| formula | symmetry | system | theory | remark | energy relative to the P6/mmm structure [meV/atom] |
|---|---|---|---|---|---|
| alpha-zirconium | P6_3/mmc | - | LDA (VWN) | doubtful: it includes the strain energy of another functional's geometry | 20.43 |
| hexagonal close-packed columbium | - | - | EAM (force field) | doubtful: it relaxed to a cell whose proportions differ from the given one's by over 8% | 19.73 |
| WS3 (tungsten(VI) sulfide) | P-42_1m | - | r2SCAN | doubtful: it includes the strain energy of another functional's geometry | -216.9 |
| face-centered cubic titanium | - | - | SevenNet-l3i5 (machine-learned potential) | - | 5.26 |
| LaRu3Si2 | P6/mmm | initial symmetry P63/m | PBE | doubtful: it includes the strain energy of another functional's geometry | 0.32 |
| Hg | I4/mmm | - | r2SCAN | doubtful: it includes the strain energy of another functional's geometry | -2.55 |
| Ag2Hg | I4/mmm | - | LDA | doubtful: it includes the strain energy of another functional's geometry | -61.63 |
| C15 CaAl2 | Fd-3m | - | PET-MAD-S 1.6 (machine-learned potential) | - | -84.22 |
| IrPb | Pm-3m | - | MS2 | doubtful: it includes the strain energy of another functional's geometry | 315.2 |
| WO3 | P4/nmm | - | LDA | doubtful: it includes the strain energy of another functional's geometry | -19.92 |